r²SCAN+rVV10, without spin-orbit coupling, averaged at 300 K, over all directions gives NH4Rb4Mn2Cl9 (I-4m2) a ⟨mh*⟩ of 10.11 m_0.
r²SCAN+rVV10, without spin-orbit coupling, averaged at 300 K, over all directions predicts that Ac3AgSiSe7 (P63) has a ⟨mh*⟩ of 1.95 m_0.
r²SCAN+rVV10, averaged at 300 K gives AlTaO4 (I41md) a ⟨mh*⟩ of 1.76 m_0.
r²SCAN+rVV10, averaged at 300 K gives Al4Ge3Sb4SiO24 (Cmm2) a ⟨mh*⟩ of 2.08 m_0.
r²SCAN+rVV10, averaged at 300 K gives TlIn(BO3)2 (R-3) a ⟨mh*⟩ of 1.61 m_0.
r²SCAN, without spin-orbit coupling, averaged at 300 K, over all directions gives Mg4Zn3O7 (I4/mmm) a ⟨mh*⟩ of 1.05 m_0.
r²SCAN+rVV10, averaged at 300 K gives Li2SnF6 (P-31m) a ⟨mh*⟩ of 8.40 m_0.
r²SCAN+rVV10, without spin-orbit coupling, averaged at 300 K, over all directions gives Ca3Mn2(CN2)5 (C2/m) a ⟨mh*⟩ of 3.04 m_0.
r²SCAN+rVV10, averaged at 300 K predicts that InGa2AlO6 (Pna2_1) has a ⟨mh*⟩ of 7.66 m_0.
r²SCAN+rVV10, averaged at 300 K predicts that CaSnF6 (P-31c) has a ⟨mh*⟩ of 37.30 m_0.
r²SCAN+rVV10, averaged at 300 K gives magnesium dicarbide (MgC2) (P4_2/mnm) a ⟨mh*⟩ of 1.48 m_0.
r²SCAN+rVV10, averaged at 300 K gives GeAs2O7 (P-1) a ⟨mh*⟩ of 8.21 m_0.
r²SCAN+rVV10, without spin-orbit coupling, averaged at 300 K, over all directions gives CaMgS2 (P3m1) a ⟨mh*⟩ of 2.43 m_0.
r²SCAN+rVV10, without spin-orbit coupling, averaged at 300 K, over all directions predicts that Ba9H2F16 (I4/mmm) has a ⟨mh*⟩ of 5.82 m_0.
r²SCAN, averaged at 300 K, over all directions gives SrSnF6 (P-31c) (remark: or more) a ⟨mh*⟩ of 50.00 m_0.
r²SCAN+rVV10, without spin-orbit coupling, averaged at 300 K, over all directions predicts that K2SrTeI2 (Ibam) has a ⟨mh*⟩ of 1.24 m_0.
r²SCAN+rVV10, averaged at 300 K gives GaAl3Ge4As4O24 (P-3) a ⟨mh*⟩ of 1.95 m_0.
r²SCAN, averaged at 300 K, over all directions predicts that SrSiO3 (Pm-3m) has a ⟨mh*⟩ of 1.58 m_0.
r²SCAN, without spin-orbit coupling, averaged at 300 K, over all directions predicts that IrSiS (P2_1/c) has a ⟨mh*⟩ of 0.42 m_0.
r²SCAN+rVV10, averaged at 300 K predicts that pseudowollastonite-type strontium metagermanate has a ⟨mh*⟩ of 4.26 m_0.
r²SCAN+rVV10, without spin-orbit coupling, averaged at 300 K, over all directions predicts that Cs2AgI3 (Pnma) has a ⟨mh*⟩ of 2.81 m_0.
r²SCAN+U+rVV10, without spin-orbit coupling, averaged at 300 K, over all directions gives LiCa2Mg12Ni4AlO20 (Cm) a ⟨mh*⟩ of 1.99 m_0.
r²SCAN+rVV10, averaged at 300 K predicts that Mg2CdO3 (P-3m1) has a ⟨mh*⟩ of 1.88 m_0.
r²SCAN+rVV10, averaged at 300 K predicts that ScGaTeO6 (P4_2nm) has a ⟨mh*⟩ of 1.81 m_0.